Calculated properties

Task: estimate the MACE-MPA-0 (machine-learned potential) result for Zn2SSe (P-4m2) (4.5 GPa).
Answer: volume per atom 20.6 A^3/atom

Q: What does HSE06 give for AuRbCsF6 (Cm) ((010)-plane biaxial strain: +3%)?
A: The volume per atom is 19.9 A^3/atom.